When IGZO [R3m] (+2.4% equibiaxial strain in (0001)) is calculated with HSE06, the calculated smallest direct gap is 2.924 eV. Measurements on unstrained InGaZnO4 (R-3m) find a band gap of 3.5 eV (single crystal).
When ordered W₀.₂₅Mo₀.₇₅S₂ [Pmm2] (+1% equibiaxial strain in (010)) is calculated with HSE06@PBE, the calculated smallest direct gap is 1.951 eV.
When Ga₃PAs₂ [Imm2] is calculated with GLLB-SC, the calculated smallest direct gap is 1.621 eV.
We ran GFN1-xTB (tight binding) on ordered Si₀.₅Ge₀.₅ [P-6m2] ((10-10) biaxial strain, ε∥ = -1.5%, ε⊥ = 0) (remark: doubtful: the gap is so narrow that the bands may be crossed or inverted) and found that its calculated smallest direct gap is 1.100 eV.
When GaY₃N₄ [P3m1] is calculated with PBE, the calculated smallest direct gap is 1.239 eV.
We ran HSE06 on PbGe₂Se₃ [Immm] and found that its calculated smallest direct gap is 0.198 eV.
When ordered Ga₀.₅Al₀.₅As₀.₅Sb₀.₅ [R3m] is calculated with PBEsol, the calculated smallest direct gap is 0.198 eV.
When Mo4Se3S5 [Cm] (-1.2% biaxial strain in the (100) plane) is calculated with GFN1-xTB (tight binding) (remark: doubtful: it relaxed to a cell whose proportions differ from the given one's by over 8%), the calculated smallest direct gap is 1.231 eV.
We ran HSE06 on ScLuAl₂O₆ [P2₁/c] (at 9 GPa) and found that its calculated smallest direct gap is 5.000 eV.
When GeSi₂N₄ [Cc] (-1.5% equibiaxial strain in (001)) is calculated with PBEsol, the calculated smallest direct gap is 3.621 eV.
When Ba2LaTaO6 [Pmm2] (at 4 GPa) is calculated with HSE06@PBE, the calculated smallest direct gap is 4.465 eV.
When PbSrTi2O6 [P4/mmm] (at 5 GPa) is calculated with HSE06, the calculated smallest direct gap is 2.750 eV.
When ordered Zr₀.₅Hf₀.₅O₂ [P4/mmm] (keeping the ZrTiO₄ lattice) is calculated with HSE06, the calculated smallest direct gap is 5.216 eV.
We ran HSE06@PBE on Hf2GeSiO8 [Imm2] and found that its calculated smallest direct gap is 4.305 eV.
We ran PBE on chalcopyrite copper gallium diselenide [I-42d] (at 1 GPa) (remark: doubtful: the gap is so narrow that the bands may be crossed or inverted) and found that its calculated smallest direct gap is 0.056 eV. Experimentally, CuGaSe2 (I-42d) at ambient pressure has a band gap of 1.69 eV (single crystal, listed with 7.7 K photoluminescence data).
When Na₃OI [Pm-3m] is calculated with mBJ, the calculated smallest direct gap is 3.793 eV.